r²SCAN+rVV10 predicts that initially bare m-HfO2(-111) after adsorption of 0.8 HCl/nm² (surface area of 1.31 nm² per cell) has a mean Bader charge (added H bonded to 1 O) of 0.60 e and a mean H-O bond length (added H bonded to 1 O) of 0.965 Å.